Calculated properties

Task: estimate the r2SCAN result for an O atom (bonded to 2 In, 1 Ga and 1 Zn; 3.07 Å from the defect) at an O vacancy (charge 0; the missing O was bonded to 2 In and 2 Zn; nearest metals In at 1.6 Å, In at 1.9 Å, Zn at 2.4 Å, Zn at 3.1 Å and Ga at 3.6 Å) in amorphous InGaZnO4 of low density (5.53 g/cm³) (remark: such values missed their lab check; a learned potential made the glass).
Answer: ¹⁷O QCC (C_Q) 4.02 MHz and asymmetry η_Q of the quadrupole coupling tensor 0.61